Computed values

[PBE] PdCo3Ni3AgIn4 (space group Pm) (remark: doubtful: the cell and its end members may not have kept one structure): enthalpy of mixing ΔH_mix from the Pmm2 end members PdNi6AgIn4 and PdCo6AgIn4 = 12.41 meV per atom